Computed values

At the rVV10 level, monoclinic Sn4TiSe10 (C2/m, monoclinic) shows an E_form of -0.43 eV per atom.